First-principles data

titanium dioxide (TiO2) (No. 141) (anatase, tension in the [110] direction, remaining stresses allowed to relax) was studied in DFT-r2SCAN (remark: past the first instability in r2SCAN), where its d(Ti–O) of the most stretched bond at tensile strain ε = 22.5% equals 2.082 Å, its d(Ti–O) of the most stretched bond at tensile strain ε = 25% equals 2.105 Å, its d(Ti–O) of the most stretched bond at tensile strain ε = 27.5% equals 2.129 Å, its d(Ti–O) of the most stretched bond at tensile strain ε = 30% equals 2.154 Å, its d(Ti–O) of the most stretched bond at tensile strain ε = 32.5% equals 2.180 Å and its d(Ti–O) of the most stretched bond at tensile strain ε = 35% equals 2.205 Å.